{"formula": "Hf2O8TiV", "sg": "P1", "case": "neutral O monovacancy (next to 2 Hf and 1 V), 36-atom cell", "xc": "r2SCAN+D3(BJ)", "net spin moment of the cell [μB]": 3, "largest spin moment on one atom [μB]": 1.092}
{"formula": "AlGa2B3N6", "sg": "Cm", "xc": "PET-OMat-S (machine-learned potential)", "longitudinal speed of sound in a polycrystal [km/s]": 9.424, "transverse speed of sound in a polycrystal [km/s]": 5.331, "elastic Debye temperature [K]": 860.3}
{"formula": "orthorhombic GeN2Zn", "sg": "Pna2_1", "experiment": "band gap = 3.4 eV (vapor-liquid-solid grown, photoluminescence)", "xc": "GLLB-SC", "computed band gap [eV]": 2.78}
{"formula": "orthorhombic tridymite (O2Si)", "sg": "C222_1", "case": "(110) face, 13.2 Å film", "experiment": "O2Si (amorphous): ionisation energy = 9.4 eV", "xc": "PBE", "ionization energy [eV]": 6.54}